Simulation summary

Within r²SCAN+U, Rb2NpF8 (space group I4/mmm, tetragonal) is found to have a magnitude of the Np spin magnetic moment with spin-orbit coupling of 0.86 μB and a net spin moment μS from a spin-orbit calculation of 0.90 μB per formula unit. Ca2AgGa4Al3 (space group P-4m2, tetragonal) was studied in r2SCAN, where its interband ε2 at 0.5 eV equals 24, its interband ε2 at 0.75 eV equals 29, its interband ε2 at 1 eV equals 26, its interband ε2 at 1.25 eV equals 27, its interband ε2 at 1.5 eV equals 32 and its interband ε2 at 2 eV equals 21. Within r²SCAN+rVV10, the Mössbauer signal from 121Sb nuclei in Sb3SeI4Cl3 (space group P3m1, trigonal) is found to have a Sb IS vs. InSb of -8.93 mm/s, a Sb quadrupole interaction eQV_zz of 6.21 mm/s, a principal EFG component Vzz at the Sb site of -14.2 ×10²¹ V/m² and a (Vxx − Vyy)/Vzz at the Sb site of 0.10. LaIn2Bi3 (space group Cmmm) was studied in r²SCAN+rVV10, where its principal EFG component Vzz at the La site equals -3.36 ×10²¹ V/m², its (Vxx − Vyy)/Vzz at the La site equals 0.38, its La quadrupolar coupling constant CQ (absolute value) equals 16.7 MHz and its highest nuclear quadrupole resonance frequency of lanthanum equals 3.53 MHz. Within r2SCAN, Y4InSnC2 (space group P-6m2, hexagonal) is found to have an yttrium 4d density of states at the Fermi energy per eV per yttrium atom of 0.25, an indium 5s density of states at the Fermi energy per eV per indium atom of 0.067, an indium 5p density of states at the Fermi energy per eV per indium atom of 0.75, a tin 5s density of states at the Fermi energy per eV per tin atom of 0.030, a tin 5p density of states at the Fermi energy per eV per tin atom of 0.33 and a carbon 2p density of states at the Fermi energy per eV per carbon atom of 0.040. Sc6IrP2 (space group P-62m) was studied in r2SCAN, where its mean Bader charge on scandium atoms equals 1.37 e, its mean Bader charge on iridium atoms equals -3.71 e and its mean Bader charge on phosphorus atoms equals -2.26 e. Within r2SCAN, glaserite-type K3TmV2O8 is found to have an average Bader volume of K of 19.3 Å^3, an average Bader volume of Tm of 12.2 Å^3, an average Bader volume of V of 7.5 Å^3 and an average Bader volume of O of 17.3 Å^3. Within r2SCAN, BaTmF5 (space group C2/c, monoclinic) is found to have a me* along b of 0.60 mₑ, an effective mass of electrons normal to the (100) plane of 0.65 mₑ and an electron effective mass along c of 0.72 mₑ. Within r2SCAN, Ca2LaAl6 (space group P6/mmm, hexagonal) is found to have a calcium 3d density of states at the Fermi energy per eV per calcium atom of 0.44, a lanthanum 5d density of states at the Fermi energy per eV per lanthanum atom of 1.05, a lanthanum 4f density of states at the Fermi energy per eV per lanthanum atom of 0.064 and an aluminum 3p density of states at the Fermi energy per eV per aluminum atom of 0.29. Ca3Mg2Cu4 (space group C2/m, monoclinic) was studied in r2SCAN, where its N(EF) equals 0.51 per eV per atom. Sr2MgPt2In3 (space group Cm, monoclinic) was studied in r2SCAN, where its plasma frequency ωp equals 3.73 eV, its vF,rms equals 5.70 ×10⁵ m/s, its figure of merit ρ0λ equals 21.2 ×10⁻¹⁶ Ω m², its minimum unscreened plasma frequency equals 3.06 eV, its maximum plasma frequency equals 4.37 eV and its ρ0λ along the best axis equals 15.6 ×10⁻¹⁶ Ω m². La2AgSn (space group Fm-3m, cubic) was studied in r2SCAN, where its net magnetic moment μ equals 0.24 Bohr magnetons per atom. SmCoIn5 (space group P4/mmm, tetragonal) was studied in r2SCAN, where its E_f equals -0.34 eV per atom. CaNi4P2 (space group P42/mnm, tetragonal) was studied in r2SCAN, where its plasma frequency ωp equals 3.35 eV, its vF,rms equals 2.94 ×10⁵ m/s, its figure of merit ρ0λ equals 14.4 ×10⁻¹⁶ Ω m², its minimum unscreened plasma frequency equals 3.10 eV, its maximum plasma frequency equals 3.81 eV and its ρ0λ along the best axis equals 12.3 ×10⁻¹⁶ Ω m². Within r²SCAN+U, Fr2KPuBr6 (space group Fm-3m, cubic) is found to have a net magnetic moment μ of 0.50 Bohr magnetons per atom. KEuP3O9 (space group P-6c2, hexagonal) was studied in r2SCAN, where its P–O nearest-neighbor distance equals 1.49 angstrom, its Eu–O nearest-neighbor distance equals 2.49 angstrom and its K–O nearest-neighbor distance equals 2.78 angstrom. Within r2SCAN, NbRhGe (space group F-43m, cubic) is found to have an electron effective mass mn* (density of states) of 0.60 mₑ, an effective density of states for electrons at room temperature of 1.2e+19 per cm³, a ΔE to next CB of 0.61 eV, a hole effective mass mh* of 0.47 mₑ, a DOS effective mass m*_DOS (holes) of 1.8 mₑ and a hole effective density of states (Nv) at room temperature of 6e+19 per cm³. Sr2Au2Al3 (space group C2/m, monoclinic) was studied in r2SCAN, where its elastic tensor component C11 equals 93.6 GPa, its elastic tensor component C12 equals 41.0 GPa, its elastic tensor component C13 equals 31.2 GPa, its elastic tensor component C22 equals 130 GPa, its elastic tensor component C23 equals 52.1 GPa and its elastic tensor component C33 equals 106 GPa. Within r2SCAN, NbCo4Ga (space group F-43m, cubic) is found to have a niobium 4d density of states at the Fermi energy per eV per niobium atom of 0.36, a cobalt 3d density of states at the Fermi energy per eV per cobalt atom of 1.15, a gallium 4s density of states at the Fermi energy per eV per gallium atom of 0.016 and a gallium 4p density of states at the Fermi energy per eV per gallium atom of 0.13. Ta5VFe4 (space group P4/mmm, tetragonal) was studied in r2SCAN, where its ε1 at 633 nm equals 2.7 and its imaginary dielectric function ε2(633 nm) equals 26. Within r²SCAN+U, AcMn2SnO6 (space group P1, triclinic) is found to have a Mn–O nearest-neighbor distance of 1.90 angstrom, a Sn–O nearest-neighbor distance of 2.03 angstrom and an Ac–O nearest-neighbor distance of 2.43 angstrom. Within r2SCAN, Mg14ZrAl (space group P-6m2, hexagonal) is found to have an average Bader volume of Mg of 15.8 Å^3, an average Bader volume of Zr of 77.8 Å^3 and an average Bader volume of Al of 51.1 Å^3. Within r2SCAN, CaLa2NbO6 (space group R-3) is found to have a me* (∥ ab) of 5.4 mₑ and an electron effective mass along c of 3.8 mₑ. TlInNpCl6 (space group P42nm, tetragonal) was studied in r²SCAN+U, where its cell volume per atom equals 36.6 Å^3/atom.